Calculated properties

With SOGGA, we obtain for Sn substituting for Hf in HfTaN2 (P-3m1) (1 in 9) a ΔE_sub of 4.2 eV.